{"formula": "diamond cubic Si", "sg": "Fd-3m", "case": "Al on Si's site next to interstitial Ni, charge 0, spin 1/2, about Cs symmetry, nucleus: Si with 4 Si at 2.36 Å, 5.88 Å from the atom with the most spin, mean of 2 alike", "xc": "hybrid DFT (HSE06)", "remark": "the isotropic part lacks core polarization", "weakest principal silicon-29 hyperfine coupling [MHz]": -8.84, "²⁹Si A-tensor principal component of second-largest magnitude [MHz]": -9.24, "²⁹Si principal hyperfine coupling constant of largest magnitude [MHz]": -15.2}
{"formula": "4H-silicon carbide", "sg": "#186", "case": "B_C-F_i complex, 4H polytype, charge +1, spin 1/2, on the quasi-cubic site of C, about Cs symmetry, nucleus: Si with 3 C at 1.87 to 1.90 Å and 1 B at 1.92 Å, 1.92 Å from the atom with the most spin, mean of 2 alike", "xc": "hybrid DFT (HSE06)", "remark": "the isotropic part lacks core polarization", "weakest principal silicon-29 hyperfine coupling [MHz]": 6.21, "²⁹Si A-tensor principal component of second-largest magnitude [MHz]": 14.9, "²⁹Si principal hyperfine coupling constant of largest magnitude [MHz]": 16.2}
{"formula": "beta-silicon nitride", "case": "Ti_Si-H_i complex, charge -2, spin 1/2, about Cs symmetry, nucleus: Si with 4 N at 1.67 to 1.82 Å and 1 H at 1.75 Å, 2.84 Å from the atom with the most spin, mean of 2 alike", "xc": "hybrid DFT (HSE06)", "remark": "the isotropic part lacks core polarization", "weakest principal silicon-29 hyperfine coupling [MHz]": -9.75, "²⁹Si A-tensor principal component of second-largest magnitude [MHz]": -10.8, "²⁹Si principal hyperfine coupling constant of largest magnitude [MHz]": -12.9}
{"formula": "alpha-quartz silica", "sg": "#154", "case": "Cu_i center, charge 0, spin 1/2, about C2 symmetry, nucleus: Si with 4 O at 1.64 to 1.71 Å and 1 Cu at 2.33 Å, 2.33 Å from the atom with the most spin", "xc": "hybrid DFT (HSE06)", "remark": "this charge is never the stable one; the isotropic part lacks core polarization", "weakest principal silicon-29 hyperfine coupling [MHz]": -227, "²⁹Si A-tensor principal component of second-largest magnitude [MHz]": -232, "²⁹Si principal hyperfine coupling constant of largest magnitude [MHz]": -283}
{"formula": "zinc-blende Si0.5Ge0.5", "sg": "#216", "case": "C_Si-V_Si complex, an ordered alloy, charge -1, spin 1/2, about Cs symmetry, nucleus: Si with 4 Ge at 2.40 to 2.45 Å, 4.33 Å from the atom with the most spin, mean of 2 alike", "xc": "hybrid DFT (HSE06)", "remark": "the ground state is unsure; may be spin-contaminated; the isotropic part lacks core polarization", "weakest principal silicon-29 hyperfine coupling [MHz]": -23.5, "²⁹Si A-tensor principal component of second-largest magnitude [MHz]": -24.4, "²⁹Si principal hyperfine coupling constant of largest magnitude [MHz]": -38.1}
{"formula": "disilicon dinitride oxide (Si2N2O)", "sg": "#36", "case": "Ti_Si center, charge -2, spin 1, about C1 symmetry, nucleus: Si with 3 N at 1.64 to 1.76 Å and 1 O at 1.65 Å, 2.98 Å from the atom with the most spin, mean of 2 alike", "xc": "hybrid DFT (HSE06)", "remark": "this charge is never the stable one; the ground state is unsure; the isotropic part lacks core polarization", "weakest principal silicon-29 hyperfine coupling [MHz]": -11.5, "²⁹Si A-tensor principal component of second-largest magnitude [MHz]": -12.6, "²⁹Si principal hyperfine coupling constant of largest magnitude [MHz]": -13.6}